Cs2AuAs (Cmcm), +1.5% biaxial strain in the (001) plane, other dimensions held
functional: DFT-PBEsol
remark: doubtful
εs: 14.5